Simulation summary

Calculations on Ba2PtNiO6 (space group Fm-3m) with r2SCAN-L yield a total magnetic moment per atom of 0.40 μB/atom.

With GGA-PBEsol, we obtain for rhombohedral Cr₂Se₃ (-3% (0001) biaxial strain, out-of-plane dimension fixed) a total magnetic moment per atom of 1.18 μB/atom.

Calculations on Li₃NpS₄ (space group C2/c) with HSE yield a total magnetic moment per atom of 0.25 μB/atom.

With r2SCAN+rVV10, we obtain for Mn₂Fe₃Pt₂Ni (space group Pmm2) (at p = 9 GPa) (remark: not the ground state) a total magnetic moment per atom of 2.26 μB/atom.